{"compound": "SrIrGa3", "space_group": "Cmcm", "system": "(1 1 1) face", "method": "r²SCAN", "surface energy [J/m²]": 1.0}
{"compound": "Cu9Ag", "space_group": "Pmmm", "system": "(0 1 5) face", "method": "r²SCAN", "surface energy [J/m²]": 1.5}
{"compound": "PrPd2Cu3", "space_group": "Imm2", "system": "(0 1 0) face", "method": "r²SCAN", "surface energy [J/m²]": 1.4}
{"compound": "MgAlBO4", "space_group": "Pnma", "system": "(2 1 1) face", "method": "r²SCAN", "surface energy [J/m²]": 1.6}
{"compound": "LaMgIn5", "space_group": "P4/mmm", "system": "(1 0 2) face", "method": "r²SCAN", "remark": "perhaps lowered by a distortion", "surface energy [J/m²]": 0.7}
{"compound": "Sc16MgCo24Ir7", "space_group": "C2/m", "system": "(1 1 0) face", "method": "r²SCAN", "surface energy [J/m²]": 2.1}
{"compound": "PaZr2", "space_group": "Cmcm", "system": "(150) surface", "method": "r2SCAN+rVV10", "surface energy [J/m²]": 2.0}
{"compound": "Na3Au2Bi3", "space_group": "Cmcm", "system": "(1 1 0) face", "method": "r²SCAN", "surface energy [J/m²]": 0.3}
{"compound": "Ca3Pd4As4", "space_group": "Immm", "system": "(0 1 1) face", "method": "r²SCAN", "surface energy [J/m²]": 0.9}
{"compound": "rutile (titanium dioxide)", "system": "(1 0 0) face", "method": "r²SCAN", "surface energy [J/m²]": 0.9, "experiment": "TiO2 (rutile, P42/mnm): mean surface energy = 2.2 J/m² (calorimetry)"}
{"compound": "Nb5Mo5Si6", "space_group": "Cm", "system": "(11-3) surface", "method": "r²SCAN", "surface energy [J/m²]": 2.5}
{"compound": "CuNb8Mo3O30(O2)", "space_group": "P1", "system": "(1 -1 0) face", "method": "r²SCAN", "remark": "may be polar", "surface energy [J/m²]": 0.6}
{"compound": "monoclinic manganese metagermanate", "system": "(1 3 0) face", "method": "r2SCAN+U", "surface energy [J/m²]": 0.8}
{"compound": "Sc3SnN2", "space_group": "P63/mmc", "system": "(20-23) face", "method": "r2SCAN+rVV10", "surface energy [J/m²]": 1.8}
{"compound": "copper metavanadate", "space_group": "P-1", "system": "(1 0 0) face", "method": "r2SCAN+U", "surface energy [J/m²]": 0.6}
{"compound": "TiTe5", "space_group": "Cmcm", "system": "(021) surface", "method": "optB86b-vdW", "surface energy [J/m²]": 0.3}
{"compound": "ditungsten trinitride", "space_group": "Cm", "system": "(1 1 -2) face", "method": "r2SCAN+rVV10", "surface energy [J/m²]": 2.6}
{"compound": "protactinium", "space_group": "I4/mmm", "system": "(3 2 1) face", "method": "r²SCAN", "surface energy [J/m²]": 1.8}
{"compound": "Y4Ga2N", "space_group": "I4/mmm", "system": "(0 0 1) face", "method": "r2SCAN+rVV10", "surface energy [J/m²]": 0.9}
{"compound": "SrLaNi8B2", "space_group": "P6/mmm", "system": "(11-21) face, treated as non-magnetic", "method": "DFT-LDA", "surface energy [J/m²]": 2.1}
{"compound": "tetragonal Nb5Ge3", "system": "(2 1 3) face", "method": "r2SCAN+rVV10", "surface energy [J/m²]": 2.3}
{"compound": "ScSi3", "space_group": "Cmcm", "system": "(1 1 1) face", "method": "r²SCAN", "surface energy [J/m²]": 1.3}
{"compound": "L12 Mn3Sb", "space_group": "Pm-3m", "system": "(110) surface", "method": "r²SCAN", "surface energy [J/m²]": 1.1}
{"compound": "Rb2PtC2", "space_group": "P-3m1", "system": "(10-10) face", "method": "r2SCAN+rVV10", "surface energy [J/m²]": 0.3}
{"compound": "Sr2PdIn6", "space_group": "P-3m1", "system": "(11-20) face", "method": "r²SCAN", "surface energy [J/m²]": 0.7}
{"compound": "FeGaTeO6", "space_group": "P-31c", "system": "(0001) face", "method": "r²SCAN", "remark": "may be polar", "surface energy [J/m²]": 2.0}
{"compound": "CsLa2CuSe4", "space_group": "Cmcm", "system": "(1 3 1) face", "method": "r2SCAN+rVV10", "surface energy [J/m²]": 0.6}
{"compound": "one-dimensional long-period superstructure PdCu3", "space_group": "P4/mmm", "system": "(1 1 0) face", "method": "r²SCAN", "surface energy [J/m²]": 1.8}
{"compound": "Na2SrI4", "space_group": "Cmmm", "system": "(1 1 0) face", "method": "r2SCAN+rVV10", "remark": "may be polar", "surface energy [J/m²]": 0.5}
{"compound": "Mn2VAl", "space_group": "Fm-3m", "system": "(1 1 0) face", "method": "r²SCAN", "surface energy [J/m²]": 1.9}
{"compound": "GeI2Cl", "space_group": "C2/m", "system": "(0 1 0) face", "method": "r2SCAN+rVV10", "surface energy [J/m²]": 0.1}
{"compound": "Fe2Co", "space_group": "Cmcm", "system": "(0 0 1) face", "method": "r²SCAN", "surface energy [J/m²]": 2.7}